GaAl2N3 in I4/mmm, -1.6% biaxial strain in the (001) plane | r2SCAN | strain normal to the (001) plane: 1.450 %
trigonal BaLaIr intermetallic in P3m1 | TPSS | energy of formation: -0.30 eV/atom
cubic cesium rubidium zinc selenide (CsRbZnSe) in F-43m | PBEsol+D3(BJ) | hole mass (harmonic mean over directions): 0.807 m_e | shear modulus (Hill average): 9.61 GPa | Young's modulus (Hill average): 24.84 GPa | elastic constant C11: 25.10 GPa | elastic constant C12: 17.43 GPa
tetragonal CaLaTi4Ir6 intermetallic in I4/mmm | PBEsol | longitudinal speed of sound in a polycrystal: 4.602 km/s | transverse speed of sound in a polycrystal: 2.393 km/s | elastic Debye temperature: 313.6 K
rhombohedral B5Bi2As2Sb in R3m, +2% equibiaxial strain in (0001), other strain components zero | r2SCAN (remark: without LO-TO splitting) | top optical phonon: 647 cm-1
tetragonal Ba2ZnCd intermetallic in P4/mmm | mBEEF | energy of formation: -0.27 eV/atom
hexagonal Sr3BAsO3 in P63/mmc | SOGGA | mean electron mass: 0.24 m_e
cubic AuSbSn in F-43m | WC (remark: doubtful) | density of states within about 0.2 eV of the Fermi level: 0.346 states/eV per atom
rhombohedral silver iodide (AgI3) in R-3m | GFN1-xTB (tight binding) | volume: 38.3 Å³/atom
cubic MgS (magnesium sulfide) in F-43m | PBEsol | mean electronic relative permittivity: 4.144 | long-wavelength refractive index (mean over directions): 2.036 | birefringence (extraordinary less ordinary index): 0.000; vs lab value: MgS (B1, Fm-3m): refractive index 2.271 (at 589 nm); MgS (rock-salt, Fm-3m): electronic permittivity 5.11
tetragonal Rb2NaZrOF5 in I4mm | SevenNet-l3i5 (machine-learned potential) | elastic constant C44: 21.02 GPa | Poisson's ratio (Hill average): 0.265 | longitudinal speed of sound in a polycrystal: 4.023 km/s | transverse speed of sound in a polycrystal: 2.276 km/s | elastic Debye temperature: 289.7 K
cubic CsBH4 (cesium borohydride) in F-43m | HSE06 | calculated band gap: 6.92 eV
Zr3HfO8 in I-42m | r2SCAN | density: 7.137 g/cm³ | mean distance to the nearest neighbour: 2.067 Å | lattice constant a: 5.084 Å | lattice constant c: 10.44 Å | mean distance from the Hf site to its 4 nearest neighbours: 2.060 Å
TiPt4 in I4/m | r2SCAN | density: 18.08 g/cm³ | mean distance to the nearest neighbour: 2.769 Å | lattice constant a: 6.219 Å | lattice constant c: 3.934 Å | mean distance from Pt to its 12 nearest neighbours: 2.783 Å
rhombohedral aluminum carbide, biaxial ε∥ = -2%, (10-10) plane | r2SCAN | strain normal to the (10-10) plane: 1.057 %
orthorhombic indium aluminum phosphide (InAl6P7) in Imm2 | LDA | energy of formation: -0.57 eV/atom